{"formula": "γ-Nb4N3", "sg": "I4/mmm", "case": "Zn substituting for Nb (5-fold site), 1 in 20", "xc": "SevenNet-0 (machine-learned potential)", "ΔE_sub [eV]": 2.61}
{"formula": "AlCoTa", "sg": "#189", "xc": "DFT (PBEsol)", "formation enthalpy [eV per atom]": -0.38}
{"formula": "CLa6N2O3", "sg": "#12", "xc": "HSE06 hybrid DFT", "bulk modulus K [GPa]": 127}
{"formula": "Pt3Sn4U3", "sg": "#220", "case": "point defect Cd_Sn, 1 in 16", "xc": "DFT-LDA", "remark": "not the ground state; doubtful: it includes the strain energy of another functional's geometry", "ΔE_sub [eV]": 1.21}
{"formula": "AgNiS2", "sg": "#194", "xc": "r2SCAN meta-GGA", "average volume per atom [A^3/atom]": 17.5}
{"formula": "CoIn6", "sg": "#123", "case": "point defect Zn_In (site 1 of 3), 1 in 24", "xc": "r²SCAN+SOC", "density of states N(E) averaged over approximately EF ± 0.4 eV [states/eV per atom]": 0.547}
{"formula": "hexagonal cobalt(II) sulfide (10-10)", "case": "5.7 Å film", "xc": "DFT-LDA", "density of states N(E) averaged over approximately EF ± 0.2 eV [states/eV per atom]": 1.109}
{"formula": "FeSeTe", "sg": "#10", "case": "neutral point defect V_Se, 24-atom cell, from the pure elements", "xc": "DFT (PBEsol)", "remark": "doubtful: the cell isn't fully relaxed", "E_form [eV]": 3.15}
{"formula": "Ba2HfFeO6", "sg": "Fm-3m", "case": "Cl substituting for O, 1 in 18", "xc": "r2SCAN meta-GGA", "remark": "doubtful: it includes the strain energy of another functional's geometry", "ΔE_sub [eV]": 0.55}
{"formula": "Sb3Ti5", "case": "(101) slab, about 7 Å thick", "xc": "DFT (PBEsol)", "density of states N(E) averaged over approximately EF ± 0.2 eV [states/eV per atom]": 1.122}
{"formula": "half-Heusler GePtTi", "case": "point defect Bi_Pt, 25% Bi", "xc": "r2SCAN meta-GGA", "unit-cell parameter a [Å]": 6.193, "average distance from the impurity site to the 8 nearest atoms [Å]": 2.942, "atomic volume change ΔΩ/Ω0 [%]": 12.94}
{"formula": "Y2PtTe", "sg": "R-3m", "case": "(11-20) surface, 6.1 Å film", "xc": "DFT (PBEsol)", "EA [eV]": 2.98}
{"formula": "P2Rb2Se6Zn", "sg": "#2", "case": "neutral point defect V_Rb (7-fold site), 44-atom cell", "xc": "DFT (PBEsol)", "remark": "doubtful: the result may have an error that comes from the set-up or the analysis", "average outward relaxation of the first-neighbor shell around the defect [Å]": -0.008}
{"formula": "BaNi2Si (11-20)", "sg": "#194", "case": "10.0 Å film", "xc": "r2SCAN meta-GGA", "surface formation energy [J/m²]": 1.05}
{"formula": "Ba2HgAsSb", "sg": "P21/m", "case": "(010) surface, 4.7 Å film", "xc": "optB88-vdW", "ionization potential [eV]": 3.82}
{"formula": "cinnabar-type mercury selenide", "sg": "#154", "case": "point defect Re_Hg, 1 in 12", "xc": "r2SCAN meta-GGA", "ΔE_sub [eV]": 2.53}